First-principles data

Q: What does r2SCAN+rVV10 give for C36H28CuN2O2 [P-1, #2]?
A: The electrons per atom (filled shells, C 2p) is 2.8, the band centre from the valence band top (filled shells, C 2p) is -5.33 eV, the electrons per atom (filled shells, O 2p) is 4.7 and the band centre from the valence band top (filled shells, O 2p) is -4.46 eV.

Q: What does r2SCAN+U give for NpAc6O12 [R-3, #148]?
A: The electrons per atom (filled shells, Ac 6d) is 1.1, the band centre from the valence band top (filled shells, Ac 6d) is -1.75 eV, the electrons per atom (filled shells, Ac 5f) is 0.4, the band centre from the valence band top (filled shells, Ac 5f) is -1.14 eV, the electrons per atom (filled shells, Np 6d) is 1.6 and the band centre from the valence band top (filled shells, Np 6d) is -3.03 eV.

Task: estimate the r²SCAN result for In4IrS [Imma, #74].
Answer: electrons per atom (filled shells, S 3p) 4.6 and band centre from the Fermi level (filled shells, S 3p) -4.06 eV

Q: What does r2SCAN+rVV10 give for C14H28N2O4 [P-1, #2]?
A: The electrons per atom (filled shells, N 2p) is 3.9 and the band centre from the valence band top (filled shells, N 2p) is -6.58 eV.

Q: What does r²SCAN give for Nb2BaAs2 [I4/mmm, #139]?
A: The electrons per atom (filled shells, Ba 5p) is 6.0, the band centre from the Fermi level (filled shells, Ba 5p) is -13.84 eV, the electrons per atom (filled shells, Nb 4d) is 4.3, the band centre from the Fermi level (filled shells, Nb 4d) is -2.06 eV, the electrons per atom (filled shells, As 4s) is 1.6 and the band centre from the Fermi level (filled shells, As 4s) is -11.02 eV.

Q: What does r2SCAN+rVV10 give for NpTe3 [Cmcm, #63]?
A: The electrons per atom (filled shells, Np 6d) is 2.2, the electrons per atom (filled shells, Np 5f) is 4.2, the band centre from the Fermi level (filled shells, Np 5f) is -0.78 eV, the electrons per atom (filled shells, Te 5s) is 1.8, the band centre from the Fermi level (filled shells, Te 5s) is -11.21 eV and the electrons per atom (filled shells, Te 5p) is 4.1.

Task: estimate the r2SCAN+rVV10 result for CdZnTe2 [R3m].
Answer: electrons per atom (filled shells, Te 5p) 5.1 and band centre from the valence band top (filled shells, Te 5p) -2.29 eV

Q: What does r2SCAN+rVV10 give for C6H6AsBrO3 [P21/c, #14]?
A: The electrons per atom (filled shells, As 4p) is 1.4, the band centre from the valence band top (filled shells, As 4p) is -5.40 eV, the electrons per atom (filled shells, O 2p) is 4.9, the band centre from the valence band top (filled shells, O 2p) is -3.23 eV, the electrons per atom (filled shells, Br 4p) is 5.0 and the band centre from the valence band top (filled shells, Br 4p) is -1.77 eV.